DFT results

Crystal  Symmetry  Method  Formation energy from the elements [eV/atom]
BaZrAl₄Si₂Ge₂  P2/m, no. 10  DFT-PBE  -0.2
Ag₃Pt  Pm3̄m, no. 221  PET-OMat-S (machine-learned potential)  0.0